Calculated properties

Within HSE06-D3(BJ)//r2SCAN+rVV10, the etch step HCl(g) → Cl (on 1 Ga) + H (on 1 As) (HCl splitting its H-Cl bond, starting over Ga and As) on unpassivated In0.5Ga0.5As(110) surface (lateral cell size: 1.46 nm²) (remark: its k-points omit Γ, so the gap may be too wide; the alloy is an ordered stand-in) is found to have a calculated electronic band gap of the thin slab prior to the step, with surface states included of 1.97 eV, a pre-reaction highest occupied energy level of the slab with respect to vacuum of -5.53 eV, a position of the slab's lowest empty level prior to reaction, with the vacuum level set to zero of -3.56 eV and a calculated thin-slab energy gap with the products still on the surface, taking surface states into account of 1.99 eV.
The reaction O-H* + Hf(NEtMe)4 → O-Hf(NEtMe)3* + HNEtMe (Hf(NEtMe)4 = tetrakis(ethylmethylamido)hafnium) at a full inhibitor layer of aniline (bound by aniline + OH* → C6H6N* + H2O; 4.2 per nm²), less one molecule per cell, on amorphous HfO2 surface bearing 6.7 OH groups per nm² (1.19 nm² supercell, gas pressure 10 Pa) was studied in transition-state theory on rev-vdW-DF2//r2SCAN+rVV10 (remark: not checked against measurements; a surface atom is drawn up, over an unknown barrier; an unconfirmed saddle; crowded by its periodic images; one patch of a glass that a learned potential made; with estimated vibrations), where its log10 of the net turnover frequency in s⁻¹ at 150 °C, neglecting competing reactions equals -10.1, its log10 of the net turnover frequency in s⁻¹ at 250 °C, neglecting competing reactions equals -8.9 and its log10 of the net turnover frequency in s⁻¹ at 350 °C, neglecting competing reactions equals -8.1.
A Zn atom (bonded to 4 O at 1.86 to 2.12 Å) in amorphous 4:2:3 indium-gallium-zinc oxide (defect-free, melt-quenched sample 4) was studied in LAK on r2SCAN geometries (remark: such values missed their lab check; a learned potential made the glass), where its electric quadrupole interaction constant C_Q(⁶⁷Zn) equals -30.2 MHz.
gaseous NiO(OH) (name: hydroxooxonickel) was studied in r2SCAN-D4//ωB97X-D3(BJ) (remark: not checked against measurements; a ground state's spin is unsure), where its IE_ad equals 10.36 eV.
Within PBEsol on rescaled r2SCAN geometries, a free-standing (101) nanofilm (thickness 0.37 nm) of copper dialuminide in I4/mcm (6 atomic layers thick, terminated on each side by Al 0.34 Å above the next Cu plane before relaxation, current in the [1-1-1] direction at 300 K) (remark: not checked against measurements) is found to have a ballistic electrical conductance per unit transverse length of 4.26 G₀/nm, a ballistic conductance per unit area of 0.880 ×10¹⁵ S/m², a ballistic conductance per unit area normalised by its bulk value of 0.895 and a conductivity relative to bulk at the same constant relaxation time of 0.470.
Within r2SCAN with semicore states, the 96 O atoms in InGaZnO4 (amorphous, low density, 5.53 g/cm³) (defect-free, melt-quenched sample 3) (remark: such values missed their lab check; a learned potential made the glass) is found to have a mean absolute ¹⁷O quadrupolar coupling constant C_Q over all sites of 3.94 MHz, an average absolute ¹⁷O NQCC (C_Q) across the 54 sites bonded to 3 metal cations of 4.90 MHz and an average absolute ¹⁷O NQCC (C_Q) across the 40 sites bonded to 4 metal cations of 2.65 MHz.
Within LAK on r2SCAN geometries, a Ga atom (neighbours O at 1.83, 1.89, 1.91 and 1.96 Å; nearest metal Ga at 3.00 Å; 1.88 Å from the defect) at an O vacancy (charge +1; the missing O was bonded to 3 Ga; nearest metals Ga at 1.6 Å, Ga at 1.9 Å, Ga at 2.3 Å, Ga at 3.0 Å and Ga at 3.7 Å) in amorphous Ga2O3 (remark: not checked against measurements; a learned potential made the glass; the isotropic part lacks core polarization; this form is never the stable one in HSE06) is found to have an isotropic hyperfine parameter for ⁶⁹Ga of 329 MHz, a ⁶⁹Ga hyperfine tensor principal component with the smallest absolute value of 305 MHz, a ⁶⁹Ga hyperfine coupling Ayy (intermediate-magnitude principal value) of 307 MHz and a ⁶⁹Ga hyperfine coupling Azz (largest-magnitude principal value) of 374 MHz.
An O atom (bonded to 2 Ga and 1 Zn; 2.52 Å from the defect) at an O vacancy holding one H (charge +1; as H on metal; the missing O was bonded to 3 Ga; nearest metals Ga at 1.8 Å, Ga at 2.0 Å, Ga at 2.1 Å, Ga at 2.8 Å and Ga at 3.4 Å) in amorphous 1:4:1 indium-gallium-zinc oxide was studied in r2SCAN meta-GGA (remark: such values missed their lab check; a learned potential made the glass), where its C_Q(¹⁷O) equals 5.42 MHz and its EFG asymmetry parameter η equals 0.58.